DFT results

Q: What does PBEsol give for a (10-10) slab of Sc2S3 (space group R-3c) (3.7 Å thick film)?
A: The calculated Eg (direct) is 2.471 eV.
In the lab, bulk Sc2S3 (Fddd) shows a band gap of 2.8 eV.

Task: estimate the HSE06 result for a (010) slab of Ba2HfOS3 (space group Immm) (10.0 Å thick film).
Answer: calculated Eg (direct) 2.751 eV

Q: What does HSE03 give for YAgSe2 (space group P2_12_12_1)?
A: The calculated Eg (direct) is 1.925 eV.

Task: estimate the HSE06 result for a (100) slab of NaBGeO4 (space group I-4) (4.8 Å thick film).
Answer: calculated Eg (direct) 5.970 eV